* CuMg2O4Zn (R3m): HSE03 theoretical E_g 0.0 eV
* InSn4 (Ccce): PET-MAD-S 1.6 (machine-learned potential) ΔE_f 0.2 eV atom⁻¹
* GeNi2Si (Pmc2_1), (100)-plane biaxial strain: -0.5%: GGA-PBE DOS within ~0.2 eV of E_F 0.296 states/eV per atom, strain energy E_s 0.192 meV/atom, mean in-plane stress (negative in compression) -0.713 GPa
* PtPdNi2Ge4 (Pm), -2.4% uniaxial strain along [010]: GGA-PBEsol theoretical E_g 0.0 eV